Calculated properties

formula, space group, case, functional, remark, magnetic moment [Bohr magnetons per atom]
CoAl₃ intermetallic, P-3m1, "(10-10) face, 14.6 Å thick layer", BLYP, -, 0.10
VIrAl2, Fm-3m, "(110) surface, 8.5 Å film", PBEsol, -, 0.61
ytterbium iron germanide (YbFe₂Ge₂), I4/mmm, "(100) face, 3.9 Å thick layer", PBEsol+SOC, 4f moments left out, 0.70
CoPd intermetallic, -, "(0001) film, thickness ≈ 8 Å, indexed as {111} in the underlying cubic cell", PBEsol, -, 1.04
TiCoAl intermetallic, I4mm, "(100) face, 4.2 Å thick layer", r2SCAN, -, 0.61
AgCrP₂S₆, P2/c, -, HSE03, not the ground state, 0.30
MnFeAl₄ intermetallic, P4/mmm, -, HSE06, "doubtful: the run may have ended in a false, metastable or unconverged electronic or spin state", 0.17
zinc chromium oxide (Zn₂Cr₃O₈), C2/m, "(100) face, 9.5 Å thick layer", PBEsol, -, 0.46
chromium zinc carbide (Cr₂ZnC), R-3m, "(11-20) face, 4.2 Å thick layer", r2SCAN, -, 1.58
GdAgIn intermetallic, P-62m, -, MGGAC, -, 2.48
Mg₂Hg₄MnZnTe₈, I-42m, -, HISS, -, 0.31
lanthanum scandium titanium oxide (La₂ScTiO₆), P2₁/c, "(010) face, 11.3 Å thick layer", HSE06, -, 0.10
Ti₂VSi₂Ge, Cmmm, "(010) face, 6.4 Å thick layer", r2SCAN+rVV10, doubtful, 0.12
YScCu, -, "(110) film, about 12 Å thick (on the ordered crystal's own axes), with Pd for the outermost Cu", PBEsol, -, 0.06
FeRh2Ge, -, "(100) film, about 8 Å thick (on the ordered crystal's own axes), with Co for the outermost Fe", PBEsol, -, 0.75
Mn₂IrCo₂AuAl₂, P-4m2, -, TASK, -, 1.27